Computed values

r²SCAN+U gives Ag2CoF7 (space group P-1) a formation energy of -1.60 eV per atom. DFT (r2SCAN) predicts that Li2MoNF5 (space group P-1) has a formation energy of -2.56 eV per atom. r²SCAN+rVV10 gives TaTl8S (space group P-3m1, no. 164) a formation energy of -0.16 eV per atom. r²SCAN+U predicts that Fe2PoO5 (space group P4/mmm, no. 123) has a formation energy of -1.42 eV per atom. DFT (PBE) gives Lu2Pt2In (space group P4/mbm) a formation energy of -1.06 eV per atom. r²SCAN+U predicts that Mo3O8 (space group Cmmm, no. 65) has a formation energy of -1.90 eV per atom. r²SCAN+rVV10 predicts that NaAg4S2I (space group Cm, no. 8) has a formation energy of -0.40 eV per atom. DFT (r2SCAN) predicts that La2MoO6 (space group P-62m) has a formation energy of -2.71 eV per atom. DFT (r2SCAN) predicts that Y4NiSb4 (space group Immm, no. 71) has a formation energy of -1.23 eV per atom. r²SCAN+rVV10 predicts that RbLi2Sb (space group Fm-3m, no. 225) has a formation energy of -0.55 eV per atom. DFT (r2SCAN) gives Li2MnCl4 (space group C2/m) a formation energy of -1.85 eV per atom. DFT (r2SCAN) predicts that rhombohedral CsGeCl3 (space group R3m) has a formation energy of -1.53 eV per atom.